First-principles data

| crystal | system | theory | result |
|---|---|---|---|
| product complex of the gas-phase reaction MoO2(acac)2 + SiH(NH2)3 → MoH(O)2(acac) + Si(NH2)3(OC(CH3)(CHC(O)(CH3))) | singlet; second reactant: a molecular model of a hydride on nitride; surface modeled: silicon nitride; acac: acetylacetonate | ωB97X-D3(BJ) | d(Mo–O) for the bond broken by the reaction 3.90 Å; Mayer bond order of the Mo–O bond broken in the reaction 0.00; d(Si–H) for the bond broken by the reaction 4.26 Å; Mayer bond order of the Si–H bond broken in the reaction 0.00; Mo-H internuclear distance for the bond formed in going from reactants to products 1.70 Å; Mayer bond order (MBO) of the Mo–H bond created during the reaction 0.94 |
| the gas-phase protolysis MoF5 + CH3OH → Mo(CH3O)F4 + HF | - | ωB97X-D3(BJ) | distance between the newly bonded Mo and O atoms in the first product 1.81 Å; Mayer's bond order for the new molybdenum-oxygen bond in the first-listed product 1.14; charge on Mo in the first product from Hirshfeld population analysis 1.02 e; length of the newly formed H–F bond in the second product 0.93 Å; Mayer bond index for the H-F bond formed in the second product 0.97 |